Computed values

Task: estimate the r2SCAN result for silver-site zinc (Zn_Ag) in Ti3Ag2 intermetallic (#139) (sublattice concentration 1/18) (remark: doubtful: the cells may differ in a second way, such as a distortion that only some of them made, so their differences needn't come from the stated change).
Answer: substitution energy -0.31 eV

Q: What does HSE12s give for a (110) slab of Ta5Cu intermetallic (#12) (t_film = 9.6 Å)?
A: The work function is 3.80 eV.

Q: What does PBEsol give for CoNi2Zn intermetallic (#123)?
A: The ΔEf is -0.10 eV/atom.

Task: estimate the PBEsol result for the (110) surface of Y5Ru4Ni (P4/mmm) (7.1 Å film).
Answer: surface energy σ 1.72 J/m2

Q: What does MVS give for the (110) surface of RuCuAl3 (I4mm) (8.8 Å film) (remark: doubtful)?
A: The mean density of states in a window of roughly ±0.2 eV centred on EF is 0.344 states/eV per atom.

Task: estimate the HSE06+D3 result for an atomically thin sheet of LaFAt2 (#160) (2-layer stack).
Answer: theoretical Eg (direct) 3.129 eV

Task: estimate the Stillinger-Weber (force field) result for Cd3HgZn6S10 (Pm).
Answer: transverse elastic wave velocity in the polycrystal 2.668 km/s and θD^el 318.8 K

Q: What does LDA give for vanadium-site manganese (Mn_V) in ordered VCl1.5Br1.5 (#189) (sublattice concentration 1/6)?
A: The mean density of states in a window of roughly ±0.4 eV centred on EF is 0.651 states/eV per atom, the spin polarisation in the vicinity of the Fermi level is 79.19 %, the total spin magnetic moment of the cell is 13.8 μB and the maximum atom-resolved spin moment is 4.027 μB.

Q: What does r2SCAN give for a (010) slab of ZrTi2Nb6 intermetallic (#12) (t_film = 4.6 Å)?
A: The average nearest-neighbour interatomic distance is 2.626 Å, the film thickness measured between the outermost atomic centers is 2.637 Å and the shortest interatomic distance is 2.551 Å.

Q: What does HSE12 give for the zirconium tungsten boride ZrW6B7 (#15) (two widely spaced dopants) (remark: doubtful: it includes the strain energy of another functional's geometry)?
A: The defect pairing energy (negative when pairing is favourable) is 0.011 eV.

Q: What does PET-OMat-S+D3(BJ) (machine-learned potential) give for bismuth-site zirconium (Zr_Bi) in tetradymite-type Bi2Te2Se (#166) (sublattice concentration 1/14)?
A: The substitution energy is -1.52 eV.

Q: What does r2SCAN give for iron-site aluminum (Al_Fe) (site 2 of 3) in Fe5Pt4Ni7 intermetallic (#47) (10% Al substitution)?
A: The mean density of states in a window of roughly ±0.4 eV centred on EF is 0.615 states/eV per atom, the spin polarisation in the vicinity of the Fermi level is -59.31 %, the total spin magnetic moment of the cell is 42.29 μB and the maximum atom-resolved spin moment is 3.364 μB.